First-principles data

crystal, case, functional, d(Ge–Cl) of the forming bond [Å], MBO(Ge···Cl) for the bond being formed
the transition state of the gas-phase ligand exchange GeCl4 + GeH4 → GeHCl3 + GeH3Cl, singlet path, ωB97X-D3(BJ), 2.51, 0.46